Calculated properties

BEEF-vdW run on ScCuSnSe₂Te (space group Cmcm) finished: electronic DOS in a window of about ±0.4 eV centered on the Fermi energy = 0.105 states/eV per atom
DFT-PBEsol run on intermetallic FeAl₆ (space group Cmcm), Zn_Al defect (site 2 of 3), 1-in-24 replacement finished: electronic DOS in a window of about ±0.4 eV centered on the Fermi energy = 0.325 states/eV per atom
DFT-HSE06 run on HfNb2Ti3C6 (space group C2/m), B substituting for C (site 2 of 2), 1 in 18 finished: electronic DOS in a window of about ±0.4 eV centered on the Fermi energy = 0.204 states/eV per atom
mBEEF run on titanium vanadium aluminum nitride (Ti₅V₃Al₂N₆) (space group P3m1), Bi_Ti defect (site 2 of 5), doped with 5% bismuth finished: electronic DOS in a window of about ±0.4 eV centered on the Fermi energy = 0.517 states/eV per atom